DFT results

Crystal	Symmetry	System	Functional	Remark	Result
orthorhombic Ga1 S6 Y3	No. 36	sulfur-on-gallium antisite	hybrid DFT (HSE06)	further charges may be stable	transition level ε(3+/2+) measured from the VBM 0.13 eV; transition level ε(3+/2+) measured down from the CBM 2.97 eV; transition level ε(2+/+) measured from the VBM 0.18 eV; transition level ε(2+/+) measured down from the CBM 2.92 eV; transition level ε(+/-) measured from the VBM 0.96 eV; transition level ε(+/-) measured down from the CBM 2.14 eV
orthorhombic F3 O1 Sb1	No. 71	-	hybrid DFT (HSE06)	-	theoretical monolayer band gap 4.18 eV
triclinic Bi2 O21 S6	No. 2	interstitial copper atom	r2SCAN+rVV10 with HSE06 band edges	further charges may be stable	transition level ε(3+/2+) measured from the VBM 0.08 eV; transition level ε(3+/2+) measured down from the CBM 5.94 eV; transition level ε(2+/+) measured from the VBM 2.53 eV; transition level ε(2+/+) measured down from the CBM 3.49 eV; transition level ε(+/-) measured from the VBM 3.50 eV; transition level ε(+/-) measured down from the CBM 2.52 eV
diamond cubic Si	-	substitutional selenium atom next to a substitutional selenium atom	hybrid DFT (HSE06)	-	total magnetic moment in charge state +2 0 Bohr magnetons; total magnetic moment in charge state +1 1 Bohr magnetons; total magnetic moment in charge state 0 0 Bohr magnetons